DFT results

At the r2SCAN level, an interstitial N atom at the (210) boundary of a Σ5 [001] symmetric tilt bicrystal of CsCl-type NiAl (areal solute density 2.73 atoms/nm²) shows a nearest-neighbor N-Al distance (shortest) of 1.87 angstrom, a nearest-neighbor N-Ni distance (shortest) of 2.03 angstrom, a Bader partial charge on the N solute of -2.42 e and an extra boundary-normal displacement of the grains compared with the clean boundary (positive = expansion) of 0.13 angstrom.

According to r2SCAN, the Mo-N pair (Mo on Al's site and interstitial N) in Al (space group Fm-3m) (108-site supercell, 3.50 Å apart, sharing 2 host neighbours, N beside 4 Al) has a shortest N-Al interatomic distance of 1.83 angstrom.